two-step (AB) thermal ALD of Mo on single-crystal Mo(321), A = Mo(CO)₆, B = NH₃ (doses: 10 Pa for 2 s then 100 Pa for 10 s, with 5 s purges) was studied in a mean-field microkinetic model on rev-vdW-DF2 (worse than guessing on published processes) (remark: this model missed its lab check; every site acts as a step edge in the model; the model has no sink for the precursor's carbon, so any that stays limits growth; saturation is unsure, as dense layers rebuild the surface; unlimited, CVD-like growth from an endless supply of gas, with solid C favoured; not yet steady), where its net growth per cycle (GPC) of Mo at 400 °C equals 5000 atoms/nm².